{"formula": "H₂O₂ on α-cristobalite SiO₂(101) with 2.4 trimethylsiloxy and 2.4 OH groups per nm²", "case": "coverage 0.61 × 10¹⁴ cm⁻², molecular state", "xc": "rev-vdW-DF2//r2SCAN+rVV10", "remark": "not checked against measurements; one of several forms of this termination; at best metastable, as a reacted form is lower in r2SCAN+rVV10", "E_ads (negative for stable adsorption) [eV]": -0.75}
{"formula": "PH₃ on a Si(100)-(2×1) slab whose dimer atoms each carry one Cl", "case": "coverage 0.85 × 10¹⁴ cm⁻², molecular state", "xc": "CCSD(T)-corrected RPA+rSE//r2SCAN+rVV10", "remark": "not checked against measurements", "E_ads (negative for stable adsorption) [eV]": -0.16}